pseudomorphic Ti film on Ir(111), 2 atomic layers thick
functional: r2SCAN+rVV10
work function: 4.39 eV
shortest distance from the first layer to substrate Ir: 2.69 Å
magnitude of the top layer's Hirshfeld spin moment per atom: 1.05 μB
top layer's d-band centre relative to the Fermi level: 1.38 eV

layer of Ti adatoms on the Si-terminated C49-TiSi2(021) surface (a < c < b setting), slab cell with a surface area of 1.36 nm²
functional: rev-vdW-DF2
work function (0.7 per nm²): 4.55 eV
mean Bader charge per adsorbate (0.7 per nm²): 0.95 e
work function (3.7 per nm²): 3.71 eV
mean Bader charge per adsorbate (3.7 per nm²): 0.88 e
work function (18.4 per nm²): 3.55 eV
mean Bader charge per adsorbate (18.4 per nm²): 0.34 e